La2BiTe in I41/amd, (101) surface, 11.6 Å film | GGA-PBEsol | specific surface energy 0.79 J m⁻²
tetragonal Al6CuCoPt4 in I4/mmm, #139 | r2SCAN-L | reflectance R at λ = 589 nm 51.22 % | refractive index at 589 nm 2.702 | imaginary part of the refractive index at 589 nm 2.908 | refractive index at 193 nm 1.956 | imaginary part of the refractive index at 193 nm 1.922